## Cs4Cd2SnSi (Amm2), on the lattice of Cs4Zn2SnSi
HSE06 results
remark: without LO-TO splitting
highest-frequency Γ mode without LO–TO splitting: 298 cm^-1

## Cd2HgZnTeSe2S (Pm)
BEEF-vdW results
VRH shear modulus G: 14.99 GPa
Hill-averaged Young's modulus: 40.09 GPa
maximum zone-centre phonon frequency ω_max of the modelled cell: 239.9 cm^-1
polycrystalline Poisson's ratio ν (Hill average): 0.337
aggregate compressional wave velocity VP: 3.276 km s⁻¹
transverse elastic wave velocity in the polycrystal: 1.625 km s⁻¹